First-principles data

1. vapor-phase elimination of atomic H from HNC to give CN, parent molecule: hydrogen isocyanide: ωB97M-V//ωB97X-D3(BJ) (remark: not checked against measurements; unsure, as CCSD(T) disagrees) bond dissociation energy at 0 K 5.12 eV
2. Rh2Si-terminated MnP-type RhSi(101) / 7.7 O atoms per nm² / Rh2Si-terminated MnP-type RhSi(101) junction, listed from the bottom up, close-packed rows parallel, the two leads twinned: r2SCAN (remark: this method missed its lab check; an idealized interface; the parted faces rebuild; a lower structure may exist) work of separation (at the weakest cut) 2.27 J/m²
3. Nb at the Σ3 (112)[1-10] symmetric tilt grain boundary of bcc Mo, substituting on the most compressed Mo site, one solute atom per 0.73 nm²: r2SCAN (remark: this method missed its lab check) segregation energy from a substitutional site in bulk Mo (negative if bound) 0.08 eV
4. gaseous SiMe, name: methylsilicon: ωB97M-V without VV10//ωB97X-D3(BJ) dipole moment 1.07 D
5. polar orthorhombic HfO2 whose cation sites are 12.5% Gd and 6.25% Ti, with 3.12% of the O sites vacant to compensate, stress-free, one quasi-random Hf26Gd4Ti2O62 cell, single domain, axis 1 the long one and 3 along the polarization as counted from fluorite: PBEsol (remark: not checked against measurements; the polar phase is strongly distorted) elastic constant C11 349 GPa, elastic constant C22 376 GPa, elastic constant C33 377 GPa, elastic constant C23 129 GPa, elastic constant C13 112 GPa, elastic constant C12 143 GPa
6. gas-phase reaction Rh(dmap)3 + NH3 → Rh(NH2)(dmap)2 + Hdmap, dmap: 1-dimethylamino-2-propoxo: PBE0-D3(BJ) (remark: not checked against measurements) reaction enthalpy at 298 K 58.8 kJ/mol, reaction entropy at 298 K and 1 bar 94 J/(mol K)
7. MgO (space group Fm-3m), Zr on Mg's site, charge +2, no free-carrier scattering, 1e20 defects/cm³: HSE06 (partly with r2SCAN force constants) + T-matrix and Boltzmann transport (remark: the same calculation in r2SCAN missed its lab check on dopants that give free carriers; the defect's scattering is probably a little low) lattice thermal conductivity at 300 K (with only the defect's force-constant change) 46.3 W/(m K)
8. RuO(OH)(a) → RuO2(a) + H(a) on the Al-terminated (100) face of RuAl: optB88-vdW//rev-vdW-DF2 (remark: this method puts whole depositions too far uphill) reaction energy (each species adsorbed separately) -0.02 eV
9. low quartz (silica), hydrogen at an interstitial site next to fluorine at an interstitial site (H_i–F_i), charge -1, spin 1/2, about C1 symmetry, nucleus: O with 2 Si at 1.61 Å, 2.31 Å from the atom with the most spin: PBEsol on HSE06 geometries (remark: this charge is never the stable one) isotropic ¹⁷O hyperfine coupling a -31.1 MHz, axial ¹⁷O hyperfine coupling b (A∥ = a + 2b) -4.81 MHz, quadrupole coupling eQVzz/h of ¹⁷O -5.23 MHz, net spin on the atom (in its Voronoi cell) 0.030 electrons
10. Si_Ni at the Σ7 (321)[-111] STGB in CsCl-type NiAl, 1.09 solute atoms per nm²: LAK + Landauer transport (remark: the same calculation in r2SCAN missed its lab check on pure metals' clean boundaries; may not be converged) specific resistance added to the clean boundary's 0.14 fΩ m², specific resistance 0.931 fΩ m², mean electron reflection probability 49.3 %, Landauer conductance per area 0.5292 ×10¹⁵ S/m²
11. elementary step *Nb(N(CH3)2)3 → *Nb(N(CH3)2)2 + *N(CH3)2 over the Si-terminated NbSi2 (10-12) facet: harmonic transition-state theory on rev-vdW-DF2 (remark: this method missed its lab check on barriers; the surface itself rearranges; the barrier may be too low, as DFT didn't follow the whole path) log10 of the forward rate constant in s⁻¹ (200 °C) 2.8, log10 of the forward rate constant in s⁻¹ (300 °C) 4.6, log10 of the forward rate constant in s⁻¹ (400 °C) 5.8, log10 of the backward rate constant in s⁻¹ (300 °C, per site at unit coverages) 1.4
12. hfac* + N2H4* → Hhfac* + NH2NH* on Cu(111), Hhfac: hexafluoroacetylacetone (enol), hfac: hexafluoroacetylacetonate: harmonic transition-state theory on optB88-vdW//rev-vdW-DF2 (remark: the same calculation in rev-vdW-DF2 missed its lab check on barriers) log10 of the backward rate constant in s⁻¹ (300 °C, per site at unit coverages) 11.9
13. cadmium telluride (space group F-43m, #216), shear displacement of 1/2[1-10] across the (111) slip plane, in the shuffle set, under 3% tensile strain along the plane's normal, counting the work against that constant stress: r2SCAN (remark: not checked against measurements) unstable stacking fault energy (also relaxed sideways) 448 mJ/m², fraction of the slip at the energy's maximum (also relaxed sideways) 0.5
14. amorphous In-Ga-Zn oxide (In:Ga:Zn = 4:2:3), O atom (bonded to 2 In and 2 Zn; 3.85 Å from the defect) at an O vacancy (charge 0; the missing O was bonded to 2 In and 2 Ga; nearest metals Ga at 1.5 Å, Ga at 1.9 Å, In at 2.4 Å, In at 2.5 Å and Zn at 3.5 Å): LAK on r2SCAN geometries (remark: such values missed their lab check; a learned potential made the glass; it may ionize in a larger cell) quadrupole coupling C_Q of ¹⁷O -1.95 MHz
15. elementary step NO* → N* + O* on C49-TiSi2(021) with Si termination (cell axes a < c < b): harmonic transition-state theory on rev-vdW-DF2 (remark: this method missed its lab check on barriers; the surface itself rearranges) log10 of the forward rate constant in s⁻¹ (200 °C) 12.7, log10 of the forward rate constant in s⁻¹ (300 °C) 12.8, log10 of the forward rate constant in s⁻¹ (400 °C) 12.9, log10 of the backward rate constant in s⁻¹ (300 °C, per site at unit coverages) -16.5
16. an isolated pair of neutral Si and Ta atoms, lowest electronic state found, relative to the separate atoms: scalar-relativistic CCSD(T) (remark: not checked against measurements; lacks spin-orbit coupling, which matters here) interaction energy (1.6 Å apart) 6.655 eV, interaction energy (2 Å apart) -2.172 eV, interaction energy (2.2 Å apart) -2.854 eV
17. HZO (space group Cmmm, #65), magnesium atom occupying a zirconium lattice site (MgZr): HSE06 (remark: the host's gap may be too narrow) transition level above valence band (+2/+1) 0.39 eV, transition level below conduction band (+2/+1) 4.93 eV
18. low-density a-InGaZnO4 (ρ = 4.75 g/cm³), O atom (bonded to 1 In, 1 Ga and 1 Zn; to 2 In, 1 Ga and 1 Zn without the defect; 3.28 Å from the defect) at an O vacancy holding one H (charge -1; as H on metal; the missing O was bonded to 3 In; nearest metals In at 2.0 Å, In at 2.6 Å, In at 2.9 Å, Zn at 3.1 Å and In at 3.6 Å): LAK on r2SCAN geometries (remark: such values missed their lab check; a learned potential made the glass; metals trap two of the electrons, and in HSE06 such forms are almost never as stable as charge +1; the sign means little, as η is near 1) quadrupole coupling C_Q of ¹⁷O 3.12 MHz
19. tantalum (space group Im-3m, #229), substitutional copper atom (CuTa): PBEsol on r2SCAN geometries (remark: not checked against measurements) solution energy (against bulk Cu) 0.72 eV
20. reaction FeF2(CO)(g) + e⁻ → FeF(CO)⁻(g) + F(g): B2GP-PLYP-D3(BJ)//ωB97X-D3(BJ) (remark: not checked against measurements) thermochemical threshold energy at 0 K 3.84 eV
21. the gas-phase reaction Pt(CO)3(SMe2) → Pt(CO)3 + Me2S: ωB97M(2)//PBE0-D3(BJ) (remark: not checked against measurements) bond dissociation enthalpy at 298 K 48.3 kJ/mol
22. gas-phase dissociative electron attachment e⁻ + CH3C≡CH → CH2C≡CH + H⁻, parent molecule: propyne: ωB97M-V//ωB97X-D3(BJ) (remark: not checked against measurements) thermochemical threshold energy at 0 K 3.09 eV
23. perovskite-structured NaTaO3, (001) film at -2% biaxial strain, space group Pnma: r2SCAN+rVV10 (remark: not checked against measurements) effective coordination number of Ta 6, largest displacement of Ta from its ideal site 0.00 Å, largest displacement of O from its ideal site 0.50 Å
24. oxidation of the Ge–Si bond in the SiGe cluster model GeH(SiH3)F-SiH3 by H2O2 in aqueous solution, 3 further explicit waters, etchant at 1 mol/L, multistep oxidation: r2SCAN-D4/SMD//B3LYP-D4 (remark: this method missed its lab check; no saddle was found, so a constrained structure stands in for it) Gibbs energy of the second transition state relative to the separated reactants (Ge-Si breaks, 25 °C) 86.4 kJ/mol
25. Mg on the Al site at the (112)[1-10] symmetric tilt grain boundary in θ-CuAl2, one solute atom per 0.83 nm²: RPBE (remark: not checked against measurements; the fracture surfaces are metastable) Rice-Wang change in the work of separation per solute atom (negative if embrittling) (solute left where the cleavage finds it) 0.30 eV
26. pseudomorphic Pd on bare TiN(100): r2SCAN+rVV10 biaxial misfit strain (positive if stretched) (against its own fcc (100)) 8.6 %, biaxial misfit strain (positive if stretched) (against bcc (100) at the same volume per atom) -3.3 %
27. α-phase Al2O3(0001) surface after hydroxylation, with an areal density of bridging OH of 15.3 nm⁻², reaction O-H* + Zr(NMe2)4 → O-Zr(NMe2)3* + HNMe2 (first ligand exchange), 1.37 nm² cell: HSE06-D3(BJ)//r2SCAN+rVV10 (remark: not checked against measurements) adsorption energy before reaction (negative if bound) -1.45 eV, reaction energy (from the separated reactants to the separated products) -2.30 eV, reaction energy (from the separated reactants to the adsorbed products, before desorption) -2.05 eV
28. W-doped SnO2 (P42/mnm, 3.12% of Sn sites substituted, 8.6×10²⁰ cm⁻³), periodic array of neutral dopants, at the undoped r2SCAN lattice, no spin-orbit coupling: TASK on r2SCAN geometries (remark: the same calculation in HSE06 missed its lab check; the Fermi level is uncertain; dopant states pin the Fermi level, so the carrier count is an estimate) Fermi level above the valence band edge 3.482 eV, rise of the absorption edge 0.950 eV
29. amorphous In-Ga-Zn oxide (In:Ga:Zn = 5:1:6), metal with a share of the trapped electrons at an O vacancy holding one H (charge -1; with two electrons trapped on metals): LAK ΔSCF on r2SCAN geometries (remark: not checked against measurements; a learned potential made the glass; most sites may ionize in a larger cell; most sites are probably less stable than at charge +1) scatter (1σ) of the core-level Zn 2p binding-energy shift (over 5 sites where that is Zn) 0.20 eV
30. zinc-blende GaSb (space group F-43m), As on Ga's site: HSE06 distance from the As atom to its nearest neighbour, Sb (charge +2) 2.70 Å, displacement of the As atom from the lattice site (charge +2) 0.04 Å
31. bare Ru(0001) surface, reaction [C5H14NSi]* + AlCl3 → Cl* + [C5H14NSi]AlCl2* at a full inhibitor layer of (dimethylamino)trimethylsilane (bound by SiMe3(NMe2) → SiC5H14N* + ½ H2; 1.9 per nm²), 1.57 nm² cell: optB88-vdW//r2SCAN+rVV10 (remark: not checked against measurements; other bonds change too) reaction energy (from the separated reactants to the adsorbed products) -1.71 eV
32. sodium–rubidium neutral-atom pair in isolation, lowest electronic state found, spin-unrestricted: scalar-relativistic PBE0 (remark: unlike r2SCAN's) net number of unpaired spins (0.3 Å apart) 2, net number of unpaired spins (0.35 Å apart) 2, net number of unpaired spins (0.4 Å apart) 2, net number of unpaired spins (0.45 Å apart) 2, net number of unpaired spins (0.5 Å apart) 2, net number of unpaired spins (0.6 Å apart) 2